Simulation summary

bare Ru(0001) versus amorphous SiO2 with 4.1 OH per nm², initial uptake of tricarbonyl(trimethylenemethane)ruthenium after the inhibitor acetylacetone (enol) (100 Pa; a full layer wherever it stays), precursor at 10 Pa by transition-state theory on optB88-vdW//r2SCAN+rVV10 (no better than guessing on published processes) (remark: r2SCAN+rVV10 missed its lab check on sticking probabilities; first steps on ideal surfaces, not a film's selectivity; one patch of a glass that a learned potential made; the limits are for a further step that takes 1 s or no time; the reference surface relaxed to a lower form; the slab has a lower form; this approach missed its lab check on selectivity; uptake on Ru(0001) is rough) → lower bound on log10(r_uptake on Ru(0001) / r_uptake on SiO₂) at 250 °C -3.7, lower bound on log10(r_uptake on Ru(0001) / r_uptake on SiO₂) at 350 °C -3.0, upper limit of log10 of the uptake rate on Ru(0001) over that on SiO₂ at 250 °C -1.5, upper limit of log10 of the uptake rate on Ru(0001) over that on SiO₂ at 350 °C 0.9